Computed values

Boltzmann equation in r2SCAN run on ZnRuO4 (P2/c) finished: wave-like tunneling fraction of the lattice thermal conductivity at 300 K calculated with r2SCAN = 7.00 %, mean relative phonon linewidth at 300 K (r2SCAN) = 2.5 %
Boltzmann equation in r2SCAN run on Cu2CdGeSe2S2 (C2) finished: wave-like tunneling fraction of the lattice thermal conductivity at 300 K calculated with r2SCAN = 3.00 %, lattice thermal conductivity anisotropy ratio κ_max/κ_min at 300 K (BTE, r2SCAN) = 1.12, lattice contribution to the thermal conductivity along the least conducting axis at 300 K, calculated by solving the BTE with the r²SCAN functional = 3.53 W m-1 K-1, mean relative phonon linewidth at 300 K (r2SCAN) = 3.3 %, r2SCAN BTE lattice thermal conductivity at 300 K, averaged over x, y and z = 3.75 W m-1 K-1